{"formula": "Ca3Mo2Si3O12", "sg": "Ia-3d", "case": "at 300 K", "xc": "r2SCAN+U", "median phonon mean free path for heat conduction [nm]": 41, "median group velocity vg of the heat carriers [km/s]": 3.9, "τ_median of heat-conducting phonons [ps]": 8.6}
{"formula": "K2NaBP2", "sg": "C2/m", "case": "at 300 K", "xc": "r2SCAN+rVV10", "median phonon mean free path for heat conduction [nm]": 7.8, "τ_median of heat-conducting phonons [ps]": 3.6}
{"formula": "AuSO4", "sg": "P-1", "case": "at 300 K", "xc": "r2SCAN+rVV10", "median phonon mean free path for heat conduction [nm]": 10, "τ_median of heat-conducting phonons [ps]": 6.8}
{"formula": "Cu6CrO8", "sg": "Pm-3", "case": "at T = 300 K", "xc": "r2SCAN+U", "median phonon mean free path for heat conduction [nm]": 72, "median group velocity vg of the heat carriers [km/s]": 4.3, "τ_median of heat-conducting phonons [ps]": 15}
{"formula": "β-cadmium(II) oxalate", "case": "at T = 300 K", "xc": "DFT (r2SCAN)", "median phonon mean free path for heat conduction [nm]": 17}
{"formula": "InPO4·2H2O", "sg": "P21/c", "case": "at 300 K", "xc": "DFT (r2SCAN)", "median phonon mean free path for heat conduction [nm]": 22, "τ_median of heat-conducting phonons [ps]": 7.5}
{"formula": "CaB4O6F2", "sg": "P-1", "case": "at T = 300 K", "xc": "DFT (r2SCAN)", "median phonon mean free path for heat conduction [nm]": 3.5, "τ_median of heat-conducting phonons [ps]": 1.6}
{"formula": "calcium metaborate-I", "case": "at T = 300 K", "xc": "DFT (r2SCAN)", "median phonon mean free path for heat conduction [nm]": 6.4, "τ_median of heat-conducting phonons [ps]": 1.4}